Simulation summary

Calculations on an ordered monolayer of the phosphonic acid C12H24F3O3P (R-PO(OH)2 → RPO3H* + H*, R = 12,12,12-trifluorododecyl, H* on a surface anion) on clean rutile TiO₂(110) slab (3.92 molecules per nm², 3 per cell) with rev-vdW-DF2 (remark: this kind of calculation missed its lab check; sensitive to the slab's thickness; not every molecule is bonded to the surface; protons moved, so the layer isn't quite the equation's product) yield a monolayer thickness (from the uncoated surface's top atom to the molecules', not counting H) of 14.9 Å. Calculations on the dissociation of adsorbed HCOOH into adsorbed CHOH and O on (CH₃)₃CN-precovered Mo(110) (1.7 (CH₃)₃CN per nm²) (1.75 nm² cell) with harmonic transition-state theory on RPBE//rev-vdW-DF2 yield a log10 of the forward rate constant in s⁻¹ (200 °C) of 9.0, a log10 of the forward rate constant in s⁻¹ (300 °C) of 9.8, a log10 of the forward rate constant in s⁻¹ (400 °C) of 10.3 and a log10 of the backward rate constant in s⁻¹ (300 °C, per site at unit coverages) of -2.1. With r²SCAN+rVV10, we obtain for the band of the Si-O stretch of O bonded to Hf and Si (mixed with the Hf-O stretch of O bonded to Hf and Si; one mode per cell) at the reacting site after the step Hf-O-H* + Zr(NMe2)4 → Hf-O-Zr(NMe2)3* + HNMe2 (earlier: HfCl4 binds at O-H and loses Cl as HCl, then H2O replaces the grafted group's Cl with OH, releasing HCl (three times)) on SiO₂(101) (α-cristobalite, 4.9 single silanols/nm²) (1.6 nm² cell) (remark: the product may have lower forms) a mean length of the stretching bonds of 1.609 Å, a Cartesian force constant between the bond's two atoms (along the bond) of 26.0 eV/Å² and a share of the named motion in the band of 51 %. Calculations on the reaction NiCp(NO)* + H* → Ni(NO)* + CpH* on Al-terminated Ni2Al3(10-11) with RPBE//rev-vdW-DF2 (remark: probably too high; only an estimate, as no saddle converged) yield an activation barrier from the separately adsorbed reactants of 2.36 eV. With TASK, we obtain for a near-interface V_Ga at SiO₂/GaN(11̄00) (0.6 Å into the GaN from interface 2, at a site bonded to 3 N + 1 O) (remark: one site in one model; a nearby site is lower; a lower state of another sort isn't counted; includes a wider rearrangement of the stack; not converged with the cell's size; the same calculation in HSE06 missed its lab check) an effective correlation energy U (charge -1) of -1.28 eV and an effective correlation energy U (charge -2) of 0.61 eV. With DFT-HSE06, we obtain for F on O's site in wurtzite BeO (space group P63mc) (net spin 1 μB at charge -2 and 0 μB at charge -3, in a metastable form at charge -2) (remark: it has rearranged away from the named sites; one charge is never the lowest (negative U); such energies were too low in their lab check) a vertical photoionization energy (electron release from charge -3) of 3.62 eV and a vertical emission energy if radiative (hole capture at charge -3) of 5.95 eV. With r²SCAN molecular dynamics, we obtain for the Si PKA in disilicon dinitride oxide (sinoite structure, axes c < b < a, bonded to 3 N and 1 O, 200-atom cell at 0 K, kicked along [-1 0.3 -0.33], 23° from pointing at a bonded neighbour, on a line that passes 0.6 Å from the O atom 1.5 Å ahead) a greatest kinetic energy of any other atom (after a recoil of 35.7 eV) of 14.3 eV. Calculations on the breaking of the Al-N bond in a cluster model of AlN, Al(OH)F(H₂O)-NHAl(OH)₂(H₂O), on reaction with OH⁻ in the aqueous phase (3 further explicit waters, etchant at 1 mol/L, hydrolysis) with LC-ωPBE-D3(BJ)/SMD//B3LYP-D4 (remark: this method missed its lab check; the change with temperature is unreliable; the metal has fewer neighbors than in many solids, so may react far more easily than its film; the metal may hold too few waters; ωB97M-V's barriers on metals are below measured ones; forms with a further bridge, which can be much lower, were left out) yield a log10 of the Eyring rate per bond in s⁻¹ (80 °C, 1 mol/L of etchant) of 5.3. Calculations on Al on Ru's site (in the electrode's outer plane; nearest its centre are Al at 0.0 Å, O at 1.9 Å and Ru at 2.7 Å) in a stack of Ru(0001)–amorphous SiO₂–Ru(0001) junction with O added at an areal density of 1.1 nm⁻² with PBEsol on r²SCAN geometries (remark: atoms' shifts narrowly missed their lab check; one small model of the interface) yield an initial-state Ru 3d binding-energy shift caused by the defect (mean over 2 atoms 3.9 Å from the defect's centre) of -0.05 eV. Calculations on a Ga atom (bonded to 4 O at 1.84 to 1.90 Å) in amorphous InGaO_x (In/Ga = 1/5) (defect-free, quenched sample 6) with LAK on r²SCAN geometries (remark: such values missed their lab check; a learned potential made the glass) yield a quadrupole coupling C_Q of ⁷¹Ga of 17.0 MHz. With RPBE//rev-vdW-DF2, we obtain for the reaction Ni(tmeda)Cl2* → Ni(CH3N(CH2)CH2CH2N(CH3)CH3)Cl2* + H* on Al/Ni-terminated NiAl(110) precovered with 11.0 H per nm² (1.64 nm² cell, tmeda: tetramethylethylenediamine) (remark: may be bound too weakly, as this method favours another spin) an activation barrier from the adsorbed reactant of 2.04 eV and an energy of the transition state less that on the clean surface, both relative to the gas of 0.31 eV. With DFT-r2SCAN, we obtain for an O atom (bonded to 1 Ga and 3 Zn; to 1 Ga and 2 Zn without the defect; 2.94 Å from the defect) at an O vacancy holding two H (charge 0; as two H on metals; the missing O was bonded to 1 Ga and 3 Zn; nearest metals Ga at 1.8 Å, Zn at 2.0 Å, Zn at 2.7 Å, Zn at 2.8 Å and Zn at 3.1 Å) in amorphous Ga-Zn oxide (Ga:Zn = 1:5) (remark: such values missed their lab check; a learned potential made the glass; the sign means little, as η is near 1) a quadrupole coupling C_Q of ¹⁷O of 2.31 MHz and a field-gradient asymmetry η of 0.97. Calculations on the band of the Mo-F stretch of F bonded to Mo and Rh (the higher in wavenumber of 2 such; one mode per cell) at the reacting site after the step MoF6 → MoF5* + F* on bare Rh(111) (1.0 nm² cell) with rev-vdW-DF2 (remark: such values missed their lab check in r2SCAN+rVV10; the product may have lower forms) yield a harmonic wavenumber of 534 cm-1. Calculations on the reaction Ir(acac)3* → Ir(CH3C(O)CC(CH3)O)(acac)2* + H* on Ir(111) precovered with 23.0 B per nm² (1.61 nm² cell, acac: acetylacetonate) with harmonic transition-state theory on rev-vdW-DF2 (remark: this method missed its lab check on clean surfaces' barriers; the layer has a lower arrangement that the search missed; the barrier may be too high, as the path starts above the reactants' lowest state; the search may have missed a lower arrangement of the layer; may be too fast, as any rise to the separated fragments isn't counted) yield a log10 of the forward rate constant in s⁻¹ (200 °C) of -3.1, a log10 of the forward rate constant in s⁻¹ (300 °C) of -0.5, a log10 of the forward rate constant in s⁻¹ (400 °C) of 1.3 and a log10 of the reaction probability per collision from the gas (300 °C) of -3.6. Calculations on an O atom (bonded to 3 Ga at 1.87 to 1.92 Å; 3.0 Å from the defect's centre; 4.6 Å into the amorphous InGaZnO4 from the other interface) at an O vacancy (charge +2; 6.5 Å into the amorphous InGaZnO4 from the interface) in a stack of a-HfO₂/a-InGaZnO₄ stack with r²SCAN ΔSCF on HSE06 geometries (remark: atoms' shifts narrowly missed their lab check; one small model of the interface) yield a core-level O 1s binding-energy shift (relative to the same atom without the defect) of 0.23 eV. Calculations on the complex formed by a gallium monovacancy and a beryllium-for-gallium substitution in monoclinic gallium oxide (charge -1, spin 1/2, on the Ga site with 4 O at a mean 1.84 Å and the Ga site with 6 O at a mean 2.00 Å, about C1 symmetry, nucleus: O with 1 O at 1.30 Å and 1 Ga at 2.20 Å, with the most spin) with PBEsol on HSE06 geometries (remark: this charge is never the stable one; the ground state is unsure) yield an isotropic ¹⁷O hyperfine coupling a of -20.6 MHz, an axial ¹⁷O hyperfine coupling b (A∥ = a + 2b) of -79.2 MHz, a quadrupole coupling eQVzz/h of ¹⁷O of 14.1 MHz and a net spin on the atom (in its Voronoi cell) of 0.471 electrons. Calculations on randomly distributed Ni_Cu substitutional defects in copper dialuminide (space group I4/mcm) (24.8 per 100 lattice sites, or 74% of the Cu sites) with LDA on PBEsol geometries yield a density of states at the Fermi level of 0.40 states/(eV atom). Calculations on a freestanding (100)-oriented film of θ-phase Al₂O₃ (C2/m, 6 cation layers thick) (indexed on a 11.8 × 2.9 × 5.6 Å cell, 2×1 cell, with 1 × (3 O replaced by 2 N) on each face per 33 Å² cell) with r²SCAN+rVV10 (remark: not checked against measurements; the k-mesh can miss a band edge) yield an electron affinity (from the bulk band edge, mean of both faces) of 3.18 eV. Calculations on a Zn atom (bonded to 5 O; to 4 O without the defect; 2.51 Å from the defect) at interstitial H (charge -1; as a hydroxyl; nearest metals Zn at 2.5 Å, Zn at 2.7 Å, In at 2.8 Å, In at 2.8 Å and In at 3.0 Å) in amorphous InZnO_x (In/Zn = 1/1) with LAK on r²SCAN geometries (remark: such values missed their lab check; a learned potential made the glass; it may ionize in a larger cell; metals trap two of the electrons, and in HSE06 such forms are almost never as stable as charge +1) yield a quadrupole coupling C_Q of ⁶⁷Zn of 16.7 MHz. Calculations on the reaction Ru(CH2CHCHCH2)(CO)3* → Ru(CO)3* + CH2CHCHCH2* on Ru(0001) precovered with 7.5 NH per nm² (1.59 nm² cell) with harmonic transition-state theory on rev-vdW-DF2 (remark: this method missed its lab check on clean surfaces' barriers; the layer has a lower arrangement that the search missed; no saddle, and the path may rise further; may be too fast, as any rise to the separated fragments isn't counted) yield a log10 of the reaction probability per collision from the gas (300 °C, if the layer doesn't block it) of 0.0. With r²SCAN+rVV10//rev-vdW-DF2, we obtain for solid C9H27B3N6 (SMILES CN(C)B1N(C)B(N(C)C)N(C)B(N(C)C)N1C) (molecular crystal, space group P-1, 2 formula units per primitive cell) (remark: the same calculation in rev-vdW-DF2 missed its lab check on differences between like compounds; melting and decomposition are ignored) a log10 of the vapor pressure in Pa (25 °C) of -3.8, a log10 of the vapor pressure in Pa (75 °C) of -0.8, a log10 of the vapor pressure in Pa (125 °C) of 1.5, a log10 of the vapor pressure in Pa (175 °C) of 3.2 and a sublimation temperature at a vapor pressure of 1 Torr of 416 K. Calculations on an F atom (bonded to C; F-C 1.37 Å; one of 4 alike) of intact adsorbed hexafluorobutadiene on bare GaN(10-10) (coverage 1.01 per nm²) with PBEsol ΔSCF on r²SCAN+rVV10 geometries (remark: not checked against measurements) yield a core-level F 1s binding-energy shift (relative to F bonded to C in gaseous C4F6, F-C 1.31 Å) of -3.54 eV. With LAK on r²SCAN geometries, we obtain for an O atom (bonded to 2 In and 1 Ga; 3.05 Å from the defect) at an O vacancy (charge +2; the missing O was bonded to 3 In; nearest metals In at 2.2 Å, In at 2.4 Å, In at 2.7 Å, Ga at 2.8 Å and Zn at 3.3 Å) in amorphous InGaZnO_x (In/Ga/Zn molar ratio 2/3/1) (remark: such values missed their lab check; a learned potential made the glass) a quadrupole coupling C_Q of ¹⁷O of 5.97 MHz. Calculations on a cobalt-for-aluminum substitution in aluminum nitride (charge +1, 5 unpaired electrons, no free-carrier scattering, 1e20 defects/cm³, averaged over directions) with r²SCAN + T-matrix and Boltzmann transport (remark: this method missed its lab check on dopants that give free carriers; the defect's scattering is probably a little low; leaves out scattering by the defect's spin or reorientation) yield a lattice thermal conductivity at 300 K (with only the defect's force-constant change) of 282 W/(m K). With binary-encounter-Bethe (BEB) theory on G0W0 levels//ωB97X-D3(BJ), we obtain for gaseous CrF3 (name: chromium trifluoride) (remark: not checked against measurements) an electron-impact ionization rate coefficient (Maxwellian electrons, kT = 2 eV) of 3.1e-17 m³/s, an electron-impact ionization rate coefficient (Maxwellian electrons, kT = 3 eV) of 4.3e-16 m³/s, an electron-impact ionization rate coefficient (Maxwellian electrons, kT = 5 eV) of 4.3e-15 m³/s and an electron-impact ionization rate coefficient (Maxwellian electrons, kT = 10 eV) of 3.1e-14 m³/s. With DFT-r2SCAN, we obtain for an iridium-for-silicon substitution in zinc blende Si₀.₅Ge₀.₅ (space group F4̄3m) (an ordered alloy, net spin 1 μB at charge 0 and 0 μB at charge -1) (remark: the same atoms are lower as another defect; the spin is unsure; such values missed their lab check) a relaxation energy (charge 0, from the geometry of charge -1) of 0.16 eV, a Huang Rhys factor (charge 0, from the geometry of charge -1) of 15, an effective phonon energy (charge 0, along the 0/-1 configuration coordinate) of 10 meV, a relaxation energy (charge -1, from the geometry of charge 0) of 0.11 eV, a Huang Rhys factor (charge -1, from the geometry of charge 0) of 9.3 and an effective phonon energy (charge -1, along the 0/-1 configuration coordinate) of 12 meV. With r²SCAN+rVV10, we obtain for the etch step CH3Cl(g) → CH3 (on 1 P) + Cl (on 1 In) (CH3Cl breaking its C-Cl bond) on bare InP(110) (1.47 nm² cell) a zero-point correction to the activation barrier (from the adsorbed state) of -0.03 eV, a zero-point correction to the transition-state energy (relative to the separated reactants) of 0.00 eV, a zero-point correction to the adsorption energy before reaction of 0.04 eV and a zero-point correction to the reaction energy (from the separated reactants to the product) of 0.02 eV. Calculations on polar orthorhombic (Pca21) Hf0.5Zr0.5O2 with Ca on 3.12% of the cation sites and W on 3.12% of the cation sites (stress-free, one quasi-random Hf15Zr15CaWO64 cell) with DFT-r2SCAN (remark: not checked against measurements) yield a mean optical permittivity of 4.90. Calculations on antipolar orthorhombic (Pbca) ZrO2 with La on 6.25% of the cation sites and compensating vacancies on 1.56% of the O sites (clamped to the polar phase's (111) plane at -2% biaxial strain, in its own lowest orientation, one quasi-random Zr30La2O63 cell) with r²SCAN+rVV10 yield an effective coordination number of La of 6.4, a mean bond length of La of 2.369 Å, an effective coordination number of Zr of 6.7, a mean bond length of Zr of 2.134 Å, an effective coordination number of O of 3.4 and a mean bond length of O of 2.138 Å. With CCSD(T)//ωB97X-D3(BJ), we obtain for the gas-phase dissociative ionization e⁻ + Ge(NMe2) → Ge + NMe2⁺ (rearranged) + 2 e⁻ (remark: not checked against measurements; an atom's spin-orbit lowering may be too small) a thermochemical threshold energy at 0 K of 8.97 eV. With PBEsol on r²SCAN geometries, we obtain for Zr on Si's site in Mo3Si (space group Pm-3n) (remark: not checked against measurements) a solution energy (against bulk Zr and bulk Si) of 2.78 eV. With RPBE, we obtain for diffusion of the Si self-interstitial along the coincidence interface of tetragonal MoSi2(110) with N-terminated TiN(111) (matched at 4:9 surface cells, rotated by 0.1°, TiN strained by 0.9% and 0.6%) (remark: the same calculation in r2SCAN missed its lab check; an idealized interface) a migration barrier in the easiest direction minus the bulk's, plus the segregation energy of -4.62 eV.